First-principles data

Within r2SCAN+rVV10, a surface Ru atom (bonded to 2 H and 9 Ru; level with the adsorbate-free surface's top heavy atom; one of 2 alike) beside reacted CF2 (turned into CHF2 (with H from the slab, on Ru)) on H_fcc/Ru(0001) at θ_H = 1 (surface coverage 0.99 nm⁻²) (remark: other products may be lower) is found to have a shortest Ru–H bond length of 1.88 Å, a largest bonded Ru–H distance of 1.90 Å, a smallest bond length d(Ru–Ru) of 2.56 Å and a longest Ru–Ru bond of 2.71 Å.